Calculated properties

formula  symmetry  case  method  remark  result
Sc3TiN4 (scandium titanium nitride)  Pm-3m  In_{Ti}, site fraction 1/4  MACE-MPA-0 (machine-learned potential)  -  substitution energy 3.81 eV
PtPdSi2  P21/m  neutral Pd-on-Si antisite (site 2 of 2), under -3% of biaxial strain in the (010) plane (on the ordered crystal's own axes), 32-atom cell, from the pure elements  PET-OMat-S (machine-learned potential)  -  formation energy 0.97 eV
HKS(110)  P21/m  9.5-Å-thick slab  PBE+D3(BJ)  doubtful: it includes the strain energy of another functional's geometry  surface energy 0.22 J/m²
HgZnBiBr  P3m1  (11-20) surface, 9.4 Å film  GGA-PBE  -  electron affinity 4.17 eV